r²SCAN gives Mg14GaSn (space group Amm2, orthorhombic) a lattice parameter along the a axis of 10.09 Å, a unit cell dimension b of 6.555 Å and a lattice parameter c of 10.71 Å.
optB88-vdW gives the point defect Ga_Pt in Pt2Pd (space group I4/mmm, tetragonal) (1/18 substitution) a near-Fermi-level density of states (DOS, window half-width ≈ 0.4 eV) of 1.352 states/eV per atom.
HISS predicts that the (110) surface of YAg2In (space group Fm-3m) (9.7 Å film) has a computed band gap E_g of 0.00 eV.
r²SCAN gives the (11-20) surface of Na2SrO2 (space group P-3m1) (11.2 Å film) a CBM depth below vacuum of 1.34 eV.
GGA-PBEsol gives Au2Ni3Sn2 (10-11) (space group R-3m, rhombohedral) (thickness t = 11.0 Å) a surface energy σ of 1.36 J/m^2.
HSE03 gives Nb3WMo6 (010) (space group P2_1/m, monoclinic) (thickness t = 9.0 Å) a computed band gap E_g of 0.00 eV.
r²SCAN predicts that the point defect Ag_Ir in La2MnIr3 (space group R-3m, rhombohedral) (1/12 substitution) has a near-Fermi-level density of states (DOS, window half-width ≈ 0.4 eV) of 0.649 states/eV per atom, a spin polarization near the Fermi level of -6.61 %, a total spin moment per cell of 14.05 Bohr magnetons and a max. atomic spin moment m_s of 3.730 Bohr magnetons.
GGA-PBEsol predicts that Ga5AlN5As (space group P3m1) has a lattice parameter along the a axis of 3.277 Å and a lattice parameter c of 16.53 Å.
HSE gives Ru2PtAl3 (space group P4/mmm, tetragonal) (remark: doubtful: it includes the strain energy of another functional's geometry) a formation enthalpy of -1.04 eV per atom.
GGA-PBEsol gives MgCd2SSe2 (space group Immm, orthorhombic) a softest optical mode frequency at q = 0 (negative if unstable) of 63.13 cm-1.
r2SCAN+SOC predicts that Pt substituting for Au in Nb6RhAu (space group Pm-3) (1 in 4) has a substitutional energy of -1.18 eV.
GGA-PBEsol gives the point defect Ge_Ta in monoclinic Ba2BiTaO6 (1/4 substitution) a substitutional energy of 5.84 eV.
r²SCAN gives Lu substituting for Nb in L12 NbRu3 (space group Pm-3m) (1 in 8) a near-Fermi-level density of states (DOS, window half-width ≈ 0.4 eV) of 1.106 states/eV per atom.
Hartree-Fock predicts that HgCoC4N4Se4 (space group I-4, tetragonal) has a max. atomic spin moment m_s of 2.835 Bohr magnetons.
GGA-PBEsol predicts that the (11-20) surface of Ca3Zn2Ga (space group P-3m1) (7.7 Å film) has a surface energy σ of 0.80 J/m^2.
PBEsol+DMFT predicts that the point defect Mn_W (site 1 of 3) in ditungsten trinitride (W2N3) (space group Cm, monoclinic) (1/12 substitution) has a highest long-lived on-site d-electron moment in the paramagnetic (PM) phase of 0.319 Bohr magnetons and a maximum instantaneous local moment of a d shell of 1.845 Bohr magnetons.
rVV10 gives TaSnS3Se (space group P3m1, trigonal) (remark: doubtful) a near-Fermi-level density of states (DOS, window half-width ≈ 0.4 eV) of 0.338 states/eV per atom.
HSE gives the point defect V_Cu^{0} in Sr2UCu2S5 (space group C2/m, monoclinic) (simulation box of 30 atoms) (remark: doubtful) a computed largest energy gap near the Fermi level of 0.395 eV.
GGA-PBEsol predicts that K6InTe4Cl (space group P63mc) has a formation enthalpy of -1.11 eV per atom.
v2-sregTM gives the point defect Ge_Mn^{0} in Mn2GeS4 (space group Fd-3m, cubic) (simulation box of 28 atoms) a near-Fermi-level density of states (DOS, window half-width ≈ 0.4 eV) of 0.345 states/eV per atom, a spin polarization near the Fermi level of 50.34 %, a total spin moment per cell of 33.2 Bohr magnetons and a max. atomic spin moment m_s of 4.218 Bohr magnetons.
r2SCAN+D3(BJ)-ATM+SOC gives La2GaN3 (space group C2/c, monoclinic) a volume per atom of 15.4 Å³ per atom.
HISS gives Br substituting for B (6-fold site) in Ru2B3 (space group P63/mmc) (1 in 24) a near-Fermi-level density of states (DOS, window half-width ≈ 0.4 eV) of 0.179 states/eV per atom.
r2SCAN+rVV10 predicts that HfTiNi2 (11-20) (space group R-3m, rhombohedral) (thickness t = 8.3 Å) has a near-Fermi-level density of states (DOS, window half-width ≈ 0.2 eV) of 0.796 states/eV per atom.
HSE predicts that AlB6N7 (space group C2, monoclinic) has a lattice parameter along the a axis of 8.268 Å, a unit cell dimension b of 3.720 Å and a lattice parameter c of 5.882 Å.